Calculated properties

Task: estimate the r2SCAN result for a complex of an oxygen-site vacancy and tin replacing hafnium (V_O–Sn_Hf) in m-HfO2 (at the O site with 3 Hf neighbors (average distance 2.08 Å), spin moment 1 μB in the -1 charge state and 0 μB in the -2 charge state) (remark: such values missed their lab check).
Answer: relaxation energy (charge -1, from the geometry of charge -2) 0.71 eV, Huang Rhys factor (charge -1, from the geometry of charge -2) 18, effective phonon energy (charge -1, along the -1/-2 configuration coordinate) 29 meV, relaxation energy (charge -2, from the geometry of charge -1) 0.62 eV, Huang Rhys factor (charge -2, from the geometry of charge -1) 16 and effective phonon energy (charge -2, along the -1/-2 configuration coordinate) 27 meV

Q: What does HSE06 give for carbon in an interstitial position (C_i) in β-Si3N4 (total magnetization (μB): 0 for q = +4, 1 for q = +3) (remark: an unsure charge correction; such values missed their lab check)?
A: The relaxation energy (charge +4, from the geometry of charge +3) is 1.44 eV, the Huang Rhys factor (charge +4, from the geometry of charge +3) is 18, the effective phonon energy (charge +4, along the +4/+3 configuration coordinate) is 75 meV, the relaxation energy (charge +3, from the geometry of charge +4) is 1.21 eV, the Huang Rhys factor (charge +3, from the geometry of charge +4) is 16 and the effective phonon energy (charge +3, along the +4/+3 configuration coordinate) is 72 meV.

Q: What does HSE06 give for magnesium replacing silicon (Mg_Si) in 4H-SiC (Si_k site, net magnetic moment 2 μB when the charge is 0 and 1 μB when it is -1) (remark: such values missed their lab check)?
A: The relaxation energy (charge 0, from the geometry of charge -1) is 0.29 eV, the Huang Rhys factor (charge 0, from the geometry of charge -1) is 4.2, the effective phonon energy (charge 0, along the 0/-1 configuration coordinate) is 60 meV, the relaxation energy (charge -1, from the geometry of charge 0) is 0.31 eV, the Huang Rhys factor (charge -1, from the geometry of charge 0) is 4.1 and the effective phonon energy (charge -1, along the 0/-1 configuration coordinate) is 66 meV.